First-principles data

With HSE06//r2SCAN+rVV10, we obtain for the reaction N(surface) + 3 HCl(g) → 3 Cl(surface) + NH3(g) on originally adsorbate-free β-Si3N4(10-10) with 2.3 × 10¹⁴ N atoms/cm² each replaced by 3 Cl (A = 1.32 nm² per surface cell) (remark: not checked against measurements; a rebuilt layer, which a real surface needn't reach) an average reaction energy from 1.5 per nm² to this coverage of -3.77 eV.
With rev-vdW-DF2//r2SCAN+rVV10, we obtain for the reaction HCl(g) → HCl(surface, split or whole) on Ge(100)-(2×1) passivated with one H per dimer atom (two per dimer) at an adsorbed HCl coverage of 2.3 per nm² (A = 1.28 nm² per surface cell) (remark: r2SCAN+rVV10 missed its lab check on metals; a rebuilt layer, which a real surface needn't reach) a ΔE_r averaged over coverage from 0 to this value of -0.53 eV and an average reaction energy from 1.6 per nm² to this coverage of -0.33 eV.